Simulation summary

According to r2SCAN+rVV10, cubic ordered Cs0.5K0.5F (Fd-3m) has a ΔE_f of -2.92 eV atom⁻¹. According to HSE06, orthorhombic MgAl2SiAs4 (Pmn2_1) has a calculated E_gap of 2.10 eV. At the HSE06 level, CdMn4Se5 (I-4) shows a calculated E_gap of 2.91 eV. At the r2SCAN level, tetragonal sodium oxide (Na2O) (P4/nmm) (spin polarization neglected) shows a ΔE_f of -1.25 eV atom⁻¹. Measurements on Na2O (anti-fluorite, Fm-3m) find a formation enthalpy of -99.4 kcal/mol (298 K). According to PBE, rhombohedral Al3CrO6 (R3) has a magnetization M of 0.00 Bohr magnetons per atom. According to r2SCAN+rVV10, monoclinic Pb2PtI6 (P2_1/c) (spin polarization neglected) has a ΔE_f of -0.51 eV atom⁻¹. According to r2SCAN, cubic K2LiMgH6 (Fm-3m) has a magnetization M of 0.00 Bohr magnetons per atom. According to an optimally tuned hybrid with spin-orbit coupling, orthorhombic CsAlH2 (Cmcm) has a calculated E_gap of 1.90 eV.